DFT results

Within PBEsol, a tin dopant on an arsenic site (9-fold site) in CsRb₃Cu₂As₂ in Pm, monoclinic (12.5% Sn) is found to have a calculated gap between filled and empty levels of 0.039 eV. Within r²SCAN, IrCo₄Pt in P3̄m1, trigonal is found to have a density of states within about 0.2 eV of the Fermi level of 0.921 states/eV per atom, a spin polarisation near the Fermi level of -64.89 %, a shear modulus (Hill average) of 115.4 GPa, a Young's modulus (Hill average) of 298.2 GPa, an elastic constant C11 of 447.9 GPa and an elastic constant C12 of 160.3 GPa. Within r²SCAN+SOC, a copper dopant on an indium site in Cu3Au-type Pt₃In (1 in 8) (remark: doubtful: it includes the strain energy of another functional's geometry) is found to have a substitution energy of 1.61 eV. CrFe₂AlC in P4/mmm, tetragonal was studied in r²SCAN, where its lattice constant a equals 3.781 Å and its lattice constant c equals 3.913 Å. Within vdW-DF-C09, a strontium dopant on a rubidium site in Rb₂RhF₆ in P3̄m1, trigonal (1 in 6) is found to have a net spin moment of the cell of 2 μB and a largest spin moment on one atom of 0.446 μB. Within r²SCAN, In₂GaSb₃(010) in Imm2, orthorhombic (6.8 Å film) is found to have an ionization energy of 4.68 eV. Ba₂NiZn in R3m, rhombohedral was studied in SevenNet-0 (machine-learned potential), where its formation energy equals -0.23 eV/atom. TiV₅(100) in Cmmm, orthorhombic (6.4 Å film) was studied in HSEsol (remark: doubtful: it includes the strain energy of another functional's geometry), where its surface energy equals 2.65 J/m2. Within BEEF-vdW, Zr₃Ir in Pm3̄n, cubic is found to have a formation energy of -0.44 eV/atom. Within r²SCAN, Rb substituting for K in K2Ag2GeS4 in Fddd (1 in 8) is found to have a lattice constant a of 6.375 Å, a lattice constant b of 13.42 Å, a lattice constant c of 21.21 Å, a mean distance from the doped site to its 17 nearest neighbours of 3.786 Å and a change in volume per atom of 0.904 %. Within HSE06, Ir₃Ni(100) in I4/mmm, tetragonal (7.5 Å film) is found to have a calculated band gap of 0.00 eV. A sheet of InBr3 in C2/m (2 layers) was studied in r²SCAN, where its calculated band gap equals 3.44 eV. A lead dopant on an arsenic site in tetragonal Cu₃AsS₄ (1 in 4) was studied in LDA (remark: doubtful: it includes the strain energy of another functional's geometry), where its substitution energy equals -0.04 eV. Ga substituting for Mg in Mg2La3Au3Sn in Amm2 (1 in 8) was studied in PBEsol, where its substitution energy equals -0.19 eV. YAu₂Al₄Si in P4/nmm, tetragonal was studied in r²SCAN+D3(BJ)-ATM+SOC, where its density of states within about 0.4 eV of the Fermi level equals 0.201 states/eV per atom. H2VSeO5 in P-1 was studied in r²SCAN+D3(BJ), where its calculated widest gap near the Fermi level equals 1.680 eV and its calculated gap between filled and empty levels equals 1.462 eV. ordered AlAs₀.₅P₀.₅ in P4/mmm, tetragonal was studied in rSCAN, where its volume equals 17.0 Å³/atom. Within HSE12, SrZrPI(112̄0) in R3m, rhombohedral (8.1 Å film) (remark: doubtful) is found to have a calculated smallest direct gap of 0.422 eV. A gallium dopant on a palladium site in PdPbF₆ in R3̄m, rhombohedral (1 in 4) was studied in r²SCAN, where its lattice constant a equals 7.245 Å, its lattice constant c equals 6.962 Å, its mean distance from the doped site to its 6 nearest neighbours equals 1.896 Å and its change in volume per atom equals -1.461 %. Within PET-OMat-S (machine-learned potential), SrCu₂SiS₄ in I4̄2m, tetragonal is found to have a formation energy of -0.89 eV/atom. Within PBEsol, neutral antisite selenium on the calcium sublattice in CaLa₃Se₄ in Pm3̄m, cubic (32-atom cell, from the pure elements) (remark: doubtful) is found to have a formation energy of 1.57 eV. A selenium dopant on a sulfur site in rock-salt YS in Fm3̄m, cubic (12.5% Se) was studied in PBEsol, where its density of states within about 0.4 eV of the Fermi level equals 0.438 states/eV per atom. Within LDA, Li₂SnF₆(001) in P4₂/mnm, tetragonal (13.8 Å film) is found to have a surface energy of 0.47 J/m2. Within rev-vdW-DF2, the neutral gallium vacancy (site 2 of 4) in Ga₄N₃As in Pm, monoclinic (32-atom cell, from the pure elements) (remark: doubtful: it includes the strain energy of another functional's geometry) is found to have a formation energy of 2.00 eV.